HfZrNi<sub>8</sub>As<sub>4</sub> (Cmmm, orthorhombic), biaxially strained by +1% in the (100) plane by DFT (PBEsol) → DOS within ~0.4 eV of E<sub>F</sub> 0.716 states/eV per atom, E(ε) − E(0) 2.363 meV atom⁻¹, direction-averaged in-plane stress σ<sub>ip</sub> (positive for tension) 3.071 GPa
Mo<sub>3</sub>CAs (Cmcm, orthorhombic) by r2SCAN meta-GGA → DOS within ~0.2 eV of E<sub>F</sub> 0.707 states/eV per atom, Hill shear modulus 68.56 GPa, Hill-averaged Young's modulus 186.4 GPa, Poisson's ratio (Voigt–Reuss–Hill average) 0.360, longitudinal wave speed c<sub>L</sub> in a polycrystal 5.855 km/s, transverse acoustic velocity v<sub>T</sub> in polycrystalline form 2.741 km/s